First-principles data

formula  space group  case  theory  remark  result
La4SiGeBr4  P2/m  -  r²SCAN+D3(BJ)  doubtful  hole eff. mass (directional harmonic avg.) 0.914 mₑ
Zr3Sr2O8  C2/m  8 GPa  RS-DDH  -  calculated Eg (direct) 6.738 eV